First-principles data

compound  symmetry  case  functional  volume [Å^3/atom]
InGa3O6  #148  ordered, space group R-3, 50% unlike pairs  GFN1-xTB (tight binding)  11.0